Simulation summary

Task: estimate the rev-vdW-DF2//r²SCAN+rVV10 result for 3.0 nm⁻² HCl adsorbed on β-Si₃N₄(101̄0) with 4.5 nm⁻² NH₂ and 4.5 nm⁻² NH (periodic surface cell, 1.32 nm² in area).
Answer: shift of the vacuum level from the unmodified surface (against the potential deep in the slab) 1.40 eV

Task: estimate the HSE06//r²SCAN+rVV10 result for F-bearing a-SiO₂ + 4.1 HF(ads)/nm² in a rearranged geometry (periodic surface cell, 1.45 nm² in area) (remark: a rebuilt layer, which a real surface needn't reach; one patch of a glass that a learned potential made).
Answer: shift of the vacuum level from the unmodified surface (against the potential deep in the slab) -0.03 eV

Q: What does HSE06//r²SCAN+rVV10 give for initially bare 4H-SiC(11-20), after adsorbing 14.9 O per nm² (1.07 nm² cell) (remark: a lower structure may exist; a rebuilt layer, which a real surface needn't reach; r2SCAN+rVV10 missed its lab check on level shifts)?
A: The shift of the vacuum level from the unmodified surface (against the potential deep in the slab) is 0.98 eV.

Task: estimate the r²SCAN+rVV10 result for bare 2×2-reconstructed Si(111) containing adatoms and rest atoms, following bromine adsorption to 10.4 × 10¹⁴ cm⁻² (periodic surface cell, 1.53 nm² in area) (remark: a rebuilt layer, which a real surface needn't reach; this method missed its lab check on level shifts).
Answer: shift of the vacuum level from the unmodified surface (against the potential deep in the slab) 0.78 eV

Task: estimate the HSE06//r²SCAN+rVV10 result for the SrO-terminated (001) surface of tetragonal SrTiO₃, bare before adsorbing 0.8 HBr per nm² (periodic surface cell, 1.21 nm² in area).
Answer: shift of the vacuum level from the unmodified surface (against the potential deep in the slab) 1.29 eV

Task: estimate the r²SCAN+rVV10 result for H-terminated Ge(111) (one H per top Ge atom) with 2.4 HCl per nm² adsorbed (periodic surface cell, 1.25 nm² in area) (remark: a rebuilt layer, which a real surface needn't reach; this method missed its lab check on level shifts).
Answer: shift of the vacuum level from the unmodified surface (against the potential deep in the slab) 0.74 eV